Simulation summary

crystal & space group & case & theory & remark & result & lab value \\
\hline
Er7Au2Te2 & C2/m & - & r2SCAN+rVV10 & 4f moments left out; the magnetic order is undecided & net magnetization 0.09 Bohr magnetons per atom & - \\
Zr$_5$As$_2$Te$_4$ & R-3m, rhombohedral & - & DFT-r2SCAN & - & compression modulus 45 GPa & - \\
(10-11)-oriented Zn$_3$Cu$_2$Ce surface & P6/mmm, hexagonal & - & DFT-r2SCAN & - & workfunction 3.97 eV & - \\
NpSr$_3$O$_6$ & R-3, rhombohedral & temperature: 300 & Boltzmann equation in r2SCAN & without scattering by spins & Tr(κ$_L$)/3 at 300 K from DFT (r2SCAN) and the Boltzmann transport equation 6.13 W/m·K; lattice thermal conductivity along the least conductive direction at 300 K (BTE, r2SCAN) 5.61 W/m·K; κ$_L$ anisotropy (max/min) at 300 K from the r²SCAN phonon BTE 1.14 & - \\
AlSb & P63/mmc & - & r2SCAN+rVV10 & - & compression modulus 69 GPa & AlSb (zincblende, F-43m): bulk modulus 58 GPa \\
Ti$_3$Mg & P6$_3$/mmc, hexagonal & - & DFT-r2SCAN & - & modulus of elasticity in shear 36 GPa; elastic modulus (E) 94 GPa & - \\
Nb$_4$ZrSr$_2$O$_9$ & P4/mmm, tetragonal & - & DFT-r2SCAN & - & modulus of elasticity in shear 107 GPa; elastic modulus (E) 271 GPa & - \\
Mn5Co3 & Cmmm & - & Meep, on r2SCAN+rVV10 & - & wire-grid polarizer extinction ratio at 365 nm 36.2 dB; WGP transmittance at 365 nm 66 % & - \\
Zn$_2$Ag$_4$Sc$_3$ & Cccm, orthorhombic & - & r2SCAN+rVV10 & - & net magnetization 0.00 Bohr magnetons per atom & - \\
1T-zirconium disulfide & - & - & HSE06 with spin-orbit coupling & - & E$_{inv}$ (HSE06, negative for inverted bands) 2.35 eV; bandgap calculated using HSE06 with SOC 1.55 eV; topological gap (HSE06) 0.00 eV & - \\
Mg7In5 & C2/m & - & DFT-r2SCAN & - & calculated density 4.48 g/cc; ΔE vs. competing phases 46 meV/atom; E$_{coh}$ per atom 2.08 eV/atom; electronic DOS g(E$_F$) 0.38 per eV per atom & - \\
GaCdCuS$_3$ & C222$_1$, orthorhombic & window: 150 450 & DFT-HSE06 & with a line 92% as strong at 325 cm⁻¹ & HSE06 phonon frequency ω of the strongest Raman-active mode with 150 < ω < 450 cm⁻¹ 263 1/cm & - \\
BaBS3 & Pnnm & - & r2SCAN+rVV10 & - & mean atomic volume 28.3 A^3/atom & - \\
In$_6$YLa & P4/mmm, tetragonal & - & anisotropic Eliashberg theory in r2SCAN & - & anisotropic Migdal–Eliashberg critical temperature T$_c$ (r²SCAN, SOC-corrected where applicable) 0.9 K & - \\
(5 1 0)-oriented Sn$_5$Cu$_6$ surface & C2/c, monoclinic & - & DFT-r2SCAN & - & surface energy per unit area 0.89 J/m² & - \\
Ge$_2$SiP$_3$ & C2/m, monoclinic & - & DFT-HSE06 & - & theoretical band gap 1.25 eV & - \\